Q: What does HSE12s give for AlB2 (space group P6/mmm) (+1% uniaxial strain along [11-20])?
A: The calculated VBM–CBM gap is 0.00 eV.